We ran HSE on Mn<sub>5</sub>Ti<sub>3</sub>O<sub>16</sub> (No. 8) and found that its calculated direct band gap is 3.34 eV.